First-principles data

## SiN2 (Pa-3), Mo substituting for Si, 1 in 16
PET-OMat-S (machine-learned potential) results
substitution energy: 4.8 eV